First-principles data

When CoFeO₄ (Imm2) (on the lattice of FeIrO4) is calculated with PBEsol, the magnetic moment is 0.16 μB per atom.
We ran r2SCAN on FeCo2S4 (C2/m) (remark: doubtful: it relaxed to a cell whose proportions differ from the given one's by over 8%) and found that its magnetic moment is 0.49 μB per atom.
When RuCoTa (P6₃/mmc) is calculated with r2SCAN+rVV10, the volume is 13.5 Å³ per atom.
When AlBiO3 (C2/m) (-2% biaxial strain in the (001) plane) is calculated with r2SCAN, the onset of strong absorption (10 per μm) is 3.684 eV, the reflectance at 589 nm is 16.96 %, the refractive index at 589 nm is 2.400, the extinction coefficient at 589 nm is 0.000, the refractive index at 193 nm is 2.000 and the extinction coefficient at 193 nm is 1.275.
We ran GLLB-SC on a 2D form of CdBr₂ and found that its electron effective mass is 0.44 electron masses.
When Co₄CdMg₂O₇ (R3m) is calculated with PBEsol, the density of states within about 0.4 eV of the Fermi level is 0.671 states/eV per atom, the spin polarisation near the Fermi level is -54.45 % and the largest spin moment on one atom is 2.465 μB.
When IrFe₃ (P4/mmm) (+3.6% biaxial strain in the (001) plane) is calculated with PBEsol, the calculated band gap is 0.00 eV.
When WCuRbO₄ (I-4) (+3% biaxial strain in the (001) plane) is calculated with PBEsol, the volume is 19.3 Å³ per atom.